Computed values

monoclinic Ba₂SnPb₃Te₆ [Cm] by HSE06 hybrid DFT (remark: doubtful: it includes the strain energy of another functional's geometry) => excess enthalpy over a mechanical mixture of P3̄m1 BaPb₂Te₃ and P3̄m1 BaSn₂Te₃ 0.798 meV/atom